Simulation summary

| Compound | Space group | Method | Shear modulus [GPa] | Modulus of elasticity [GPa] |
|---|---|---|---|---|
| Li<sub>5</sub>In<sub>2</sub>SbTe<sub>2</sub>Se<sub>2</sub>S<sub>4</sub> | P2, monoclinic | r2SCAN+rVV10 | 14 | 36 |
| Zr<sub>2</sub>Co<sub>3</sub>Al | P6<sub>3</sub>/mmc, hexagonal | r2SCAN meta-GGA | 52 | 138 |